Calculated properties

HZO (HfZrO4) (P21), (100) surface, 10.1 Å film / PBEsol / ionization energy: 7.29 eV
AlGaN2 (R-3m), Ge-for-Ga substitution, 6.25% Ge / PBEsol / calculated widest gap near the Fermi level: 1.710 eV / calculated gap between filled and empty levels: 0.000 eV